Calculated properties

formula & system & method & remark & E$_{b}$ (positive = bound) vs. 2 isolated interstitial H atoms 6.0 Å into a-InGaZnO$_{4}$, E$_{F}$ at the VBM of a-InGaZnO$_{4}$ [eV] & E$_{B}$ (bound if positive) relative to 2 separate interstitial H atoms at 6.0 Å in a-InGaZnO$_{4}$, for E$_{F}$ = E$_{midgap}$(a-InGaZnO$_{4}$) [eV] & E$_{bind}$ (>0 if bound) with respect to 2 separate H_i at 6.0 Å inside a-InGaZnO$_{4}$, E$_{F}$ at the a-InGaZnO$_{4}$ conduction-band minimum [eV] \\
\hline
an O vacancy with added 2 H near the interface of amorphous SiO2 on amorphous InGaZnO4 & 6.3 Å into the amorphous InGaZnO4 from interface 2 & HSE06 & one site in one model; an unsure charge correction; a lower structure may be missing; the passivant doesn't stay bonded at the defect; includes a wider rearrangement of the stack; its depth differs with its charge; not checked against measurements & -0.22 & -0.22 & -0.22 \\